DFT results

With r2SCAN+D3(BJ), we obtain for monoclinic Mo2 Se1 Te3 (Pm, monoclinic) (+3% uniaxial strain along [100], other dimensions held) a calculated band gap of 0.00 eV.
Calculations on orthorhombic Cd1 Cs2 Mg1 Se6 Y2 (Amm2, orthorhombic) (on the lattice of Cs2Y2MgZnSe6) with r2SCAN yield a mean distance to the nearest neighbour of 2.800 Å and a mean distance from the Cd site to its 4 nearest neighbours of 2.632 Å.
With LDA, we obtain for LaAu2AgAl2 (P-3m1) a density of states within about 0.2 eV of the Fermi level of 0.520 states/eV per atom.
Calculations on orthorhombic Al1 B4 Mo1 (Immm, orthorhombic) with HSE06 yield a lowest optical phonon at the zone centre (negative if imaginary) of 193.8 cm⁻¹.
With r2SCAN, we obtain for monoclinic Al4 O7 Sr1 (C2/c, monoclinic) (+1% biaxial strain in the (001) plane) a lowest optical phonon at the zone centre (negative if imaginary) of 101.1 cm⁻¹, a mean electronic relative permittivity of 2.652 and a long-wavelength refractive index (mean over directions) of 1.629. In the lab, unstrained Al4 O7 Sr1 (C2/c) shows a refractive index of 1.64 (at 589 nm, greatest principal value).
With r2SCAN+SOC, we obtain for cubic Ca2 O6 Ru1 Sc1 (Fm-3m, cubic) (remark: not the ground state) a magnetic moment of 0.30 μB per atom.
With r2SCAN, we obtain for tetragonal Cd1 Li1 Rb1 S2 (I-4m2, tetragonal) a mean lattice thermal conductivity at 300 K of 1.282 W/(m K), a lattice thermal conductivity across the c axis at 300 K of 1.563 W/(m K), a lattice thermal conductivity along the c axis at 300 K of 0.722 W/(m K) and a mean lattice thermal conductivity at 300 K with a single isotope of each element of 1.294 W/(m K).
With SCAN, we obtain for orthorhombic Co1 Ir1 Nb1 Ru1 (Pmmm, orthorhombic) a density of states within about 0.2 eV of the Fermi level of 0.760 states/eV per atom and a mean Fermi velocity of 4.214 10⁵ m/s.
Calculations on tetragonal Cu2 Sr1 (I4$_{1}$/amd, tetragonal) with PBEsol yield a resistivity times mean free path, ρλ (along c) of 11.01 10⁻¹⁶ Ω m².
Calculations on Ga4P2AsSb (P3m1) (+1% uniaxial strain along [1-100]) with GFN1-xTB (tight binding) yield a lowest optical phonon at the zone centre (negative if imaginary) of 30.83 cm⁻¹.
With r2SCAN, we obtain for orthorhombic Cu1 Ni1 Ru1 Ta1 (Pmmm, orthorhombic) (-0.8% biaxial strain in the (001) plane) a volume of 13.1 Å³ per atom.
With PET-OMat-S (machine-learned potential), we obtain for monoclinic Al1 O4 P1 (P2$_{1}$, monoclinic) a lowest optical phonon at the zone centre (negative if imaginary) of 40.83 cm⁻¹.
With MACE-MPA-0+D3(BJ) (machine-learned potential), we obtain for hexagonal Cs1 P1 Zn1 (P-6m2, hexagonal) a bulk modulus of 33 GPa.
Calculations on monoclinic Al1 As1 Ga1 In2 N3 (Cm, monoclinic) with LDA yield a density of states within about 0.2 eV of the Fermi level of 0.123 states/eV per atom.
Calculations on rhombohedral Cd5 Mg2 S1 Te6 (R3m, rhombohedral) (+1.2% biaxial strain in the (0001) plane) with PET-MAD-S 1.6 (machine-learned potential) yield a lowest optical phonon at the zone centre (negative if imaginary) of 16.63 cm⁻¹.
Calculations on cubic Fe1 Ge1 Ru1 Ti1 (F-43m, cubic) (+1.5% uniaxial strain along [001]) with PBEsol yield a volume of 12.8 Å³ per atom.